First-principles data

| Formula | Symmetry | Case | Method | Remark | Result |
|---|---|---|---|---|---|
| Ru4PdSi5(110) | P4/mmm, #123 | 8.2 Å film | HSE06 | - | work function Φ 5.0 eV |
| CdZn3S3Se | P3m1, #156 | Mg incorporated on the Cd sublattice (next to 4 S), 1 in 8 | SevenNet-l3i5 (machine-learned potential) | - | substitutional energy -1.6 eV |
| V2MoSi2 | P4/mbm, #127 | - | PBEsol | - | density of states N(E) averaged over approximately EF ± 0.4 eV 0.825 states/eV per atom |
| SnGeTe3 | P-31m | sheet, 1 layer | BEEF-vdW | doubtful | density of states N(E) averaged over approximately EF ± 0.2 eV 0.544 states/eV per atom |
| NiAu2Zn3(110) | P4/mmm, #123 | 8.5 Å film | r2SCAN | - | calculated energy band gap 0.0 eV |
| BiAlTe3(001) | P2_1/m, #11 | 21.4 Å film | PBEsol | - | E_vac − E_VBM 4.1 eV |
| Ca2IrInN | P4/mmm, #123 | Pt incorporated on the Ir sublattice, 1 in 6 | PBEsol | - | density of states N(E) averaged over approximately EF ± 0.4 eV 0.458 states/eV per atom |
| AlPtPd2 | C2/m, #12 | - | r²SCAN+SOC | - | calculated energy band gap 0.0 eV |